DFT results

r2SCAN with spin–orbit coupling predicts that RhBiSe in P2$_{1}$3 has a spin-orbit-induced spin splitting in the valence band of 210 meV and a conduction-band spin splitting of 7 meV. r2SCAN with spin–orbit coupling predicts that Li2SiAs2 in Ibam has a spin-orbit-induced spin splitting in the valence band of 0.00 meV, a coefficient α of the SOC-induced valence-band spin splitting of 0.00 eV Å, a conduction-band spin splitting of 0.00 meV and a k-linear conduction-band spin-splitting coefficient of 0.00 eV Å. r2SCAN with spin–orbit coupling predicts that Ba3GeS5 in Pnma has a spin-orbit-induced spin splitting in the valence band of 0.00 meV, a coefficient α of the SOC-induced valence-band spin splitting of 0.00 eV Å, a conduction-band spin splitting of 0.00 meV and a k-linear conduction-band spin-splitting coefficient of 0.00 eV Å. r2SCAN with spin–orbit coupling gives C$_{3}$H$_{5}$N$_{5}$ in P2$_{1}$/c a spin-orbit-induced spin splitting in the valence band of 0.00 meV, a coefficient α of the SOC-induced valence-band spin splitting of 0.00 eV Å, a conduction-band spin splitting of 0.00 meV and a k-linear conduction-band spin-splitting coefficient of 0.00 eV Å. r2SCAN with spin–orbit coupling gives ordered Cs$_{0.75}$K$_{0.25}$Te in Immm a spin-orbit-induced spin splitting in the valence band of 0.00 meV, a coefficient α of the SOC-induced valence-band spin splitting of 0.00 eV Å, a conduction-band spin splitting of 0.00 meV and a k-linear conduction-band spin-splitting coefficient of 0.00 eV Å. r2SCAN with spin–orbit coupling gives RhAsS in Pca21 a spin-orbit-induced spin splitting in the valence band of 7 meV and a conduction-band spin splitting of 29 meV. r2SCAN with spin–orbit coupling predicts that NbKB$_{2}$O$_{6}$ in Pmn2$_{1}$ has a spin-orbit-induced spin splitting in the valence band of 0.00 meV, a conduction-band spin splitting of 7 meV and a k-linear conduction-band spin-splitting coefficient of 0.09 eV Å. r2SCAN with spin–orbit coupling predicts that Fr2NaAsO4 in P21/m has a spin-orbit-induced spin splitting in the valence band of 0.00 meV, a coefficient α of the SOC-induced valence-band spin splitting of 0.00 eV Å, a conduction-band spin splitting of 0.00 meV and a k-linear conduction-band spin-splitting coefficient of 0.00 eV Å. r2SCAN with spin–orbit coupling gives In$_{2}$C$_{3}$N$_{6}$ in R$\bar{3}$c a spin-orbit-induced spin splitting in the valence band of 0.00 meV, a coefficient α of the SOC-induced valence-band spin splitting of 0.00 eV Å, a conduction-band spin splitting of 0.00 meV and a k-linear conduction-band spin-splitting coefficient of 0.00 eV Å. r2SCAN with spin–orbit coupling gives ScCsP$_{2}$Se$_{2}$S$_{5}$ in C2 a spin-orbit-induced spin splitting in the valence band of 0.00 meV, a coefficient α of the SOC-induced valence-band spin splitting of 0.05 eV Å and a conduction-band spin splitting of 0.00 meV. r2SCAN with spin–orbit coupling gives C$_{5}$H$_{5}$N$_{9}$ in P$\bar{1}$ a spin-orbit-induced spin splitting in the valence band of 0.00 meV, a coefficient α of the SOC-induced valence-band spin splitting of 0.00 eV Å, a conduction-band spin splitting of 0.00 meV and a k-linear conduction-band spin-splitting coefficient of 0.00 eV Å. r2SCAN with spin–orbit coupling gives AgTlTeF$_{6}$ in P3 a spin-orbit-induced spin splitting in the valence band of 150 meV and a conduction-band spin splitting of 26 meV.